1. tetragonal Rh3Fe2Si in P4/nmm: r2SCAN+DMFT at 600 K with a fixed double counting, paramagnetic paramagnet's gap by DMFT 0.0 eV, largest instantaneous local moment along one axis by DMFT 2.96 μB, paramagnet's largest lasting local moment along one axis by DMFT 2.78 μB
2. orthorhombic Pd2FeSe2 in Ibam, double counting: fixed, bands: pbesol, kelvin: 600: PBEsol+DMFT at 600 K with a fixed double counting, paramagnetic paramagnet's gap by DMFT 0.0 eV, mass enhancement by DMFT 1.68, electronic heat capacity coefficient γ by DMFT, per formula unit 9.3 mJ/(mol K²), paramagnet's largest lasting local moment along one axis by DMFT 0.62 μB, largest instantaneous local moment along one axis by DMFT 1.90 μB
3. hexagonal TiTe in P63/mmc, double counting: fixed, bands: r2scan, kelvin: 600: r2SCAN+DMFT at 600 K with a fixed double counting, paramagnetic paramagnet's gap by DMFT 0.0 eV, paramagnet's largest lasting local moment along one axis by DMFT 0.92 μB, largest instantaneous local moment along one axis by DMFT 1.84 μB
4. Hf2NbCrC4 in R-3m, double counting: fixed, bands: r2scan, kelvin: 600: r2SCAN+DMFT at 600 K with a fixed double counting, paramagnetic paramagnet's gap by DMFT 0.0 eV, paramagnet's largest lasting local moment along one axis by DMFT 1.60 μB, largest instantaneous local moment along one axis by DMFT 2.39 μB
5. tetragonal Fe2Ti5SiC5 in P4/mmm, double counting: fixed, bands: pbesol, kelvin: 600: PBEsol+DMFT at 600 K with a fixed double counting, paramagnetic paramagnet's gap by DMFT 0.0 eV, mass enhancement by DMFT 2.37, electronic heat capacity coefficient γ by DMFT, per formula unit 41.3 mJ/(mol K²), paramagnet's largest lasting local moment along one axis by DMFT 1.09 μB, largest instantaneous local moment along one axis by DMFT 1.98 μB
6. cubic Al3Fe3Ge4 in Im-3m, double counting: fixed, bands: pbesol, kelvin: 600: PBEsol+DMFT at 600 K with a fixed double counting, paramagnetic paramagnet's gap by DMFT 0.0 eV, mass enhancement by DMFT 1.60, electronic heat capacity coefficient γ by DMFT, per formula unit 14.4 mJ/(mol K²), paramagnet's largest lasting local moment along one axis by DMFT 0.48 μB, largest instantaneous local moment along one axis by DMFT 1.73 μB
7. tetragonal Al4BeRh3Fe2 in P4/mmm, double counting: fixed, bands: pbesol, kelvin: 600: PBEsol+DMFT at 600 K with a fixed double counting, paramagnetic paramagnet's gap by DMFT 0.0 eV, mass enhancement by DMFT 2.18, electronic heat capacity coefficient γ by DMFT, per formula unit 52.9 mJ/(mol K²), paramagnet's largest lasting local moment along one axis by DMFT 0.92 μB, largest instantaneous local moment along one axis by DMFT 1.89 μB
8. rhombohedral SnCo4Fe5 in R-3m, double counting: fixed, bands: pbesol, kelvin: 600: PBEsol+DMFT at 600 K with a fixed double counting, paramagnetic paramagnet's gap by DMFT 0.0 eV, paramagnet's largest lasting local moment along one axis by DMFT 2.48 μB, largest instantaneous local moment along one axis by DMFT 2.70 μB
9. tetragonal Al3MnTi4 in P4/mmm, double counting: fixed, bands: r2scan, kelvin: 600: r2SCAN+DMFT at 600 K with a fixed double counting, paramagnetic paramagnet's gap by DMFT 0.0 eV, paramagnet's largest lasting local moment along one axis by DMFT 1.41 μB, largest instantaneous local moment along one axis by DMFT 2.36 μB
10. hexagonal Mn2BN in P63/mmc, double counting: fixed, bands: pbesol, kelvin: 600: PBEsol+DMFT at 600 K with a fixed double counting, paramagnetic paramagnet's gap by DMFT 0.0 eV, lasting local moment by DMFT 2.22 μB, largest instantaneous local moment along one axis by DMFT 2.79 μB
11. tetragonal GaMn2Po in I4/mmm, double counting: fixed, kelvin: 600: r2SCAN+DMFT at 600 K with a fixed double counting, paramagnetic paramagnet's gap by DMFT 0.0 eV, paramagnet's largest lasting local moment along one axis by DMFT 3.46 μB, largest instantaneous local moment along one axis by DMFT 3.63 μB
12. Ti5Ga3O in P63/mcm: PBEsol+DMFT at 600 K with a fixed double counting, paramagnetic paramagnet's gap by DMFT 0.0 eV, mass enhancement by DMFT 1.26, electronic heat capacity coefficient γ by DMFT, per formula unit 17.7 mJ/(mol K²), instantaneous local moment by DMFT 1.65 μB, lasting local moment by DMFT 0.20 μB
13. Lu6Co19Ru4 in F-43m, double counting: fixed, kelvin: 600: PBEsol+DMFT at 600 K with a fixed double counting, paramagnetic paramagnet's gap by DMFT 0.0 eV, mass enhancement by DMFT 1.90, electronic heat capacity coefficient γ by DMFT, per formula unit 337.6 mJ/(mol K²), paramagnet's largest lasting local moment along one axis by DMFT 0.90 μB, largest instantaneous local moment along one axis by DMFT 1.68 μB
14. CoNb8Si2Te8 in C2, double counting: fixed, bands: pbesol, kelvin: 600: PBEsol+DMFT at 600 K with a fixed double counting, paramagnetic paramagnet's gap by DMFT 0.0 eV, paramagnet's largest lasting local moment along one axis by DMFT 1.65 μB, largest instantaneous local moment along one axis by DMFT 1.83 μB
15. cubic Pd12Co4S7 in I-43m, j: 0.6, double counting: fixed, bands: pbesol, kelvin: 600: PBEsol+DMFT at 600 K with J = 0.6 eV and a fixed double counting, paramagnetic paramagnet's gap by DMFT 0.0 eV, mass enhancement by DMFT 2.49, electronic heat capacity coefficient γ by DMFT, per formula unit 50.6 mJ/(mol K²), paramagnet's largest lasting local moment along one axis by DMFT 1.17 μB, largest instantaneous local moment along one axis by DMFT 1.69 μB
16. tetragonal Hf3CrN3 in P4/mmm, double counting: following, bands: pbesol, kelvin: 600: PBEsol+DMFT at 600 K, paramagnetic paramagnet's gap by DMFT 0.0 eV, mass enhancement by DMFT 2.31, electronic heat capacity coefficient γ by DMFT, per formula unit 16.1 mJ/(mol K²), lasting local moment by DMFT 1.29 μB, instantaneous local moment by DMFT 2.27 μB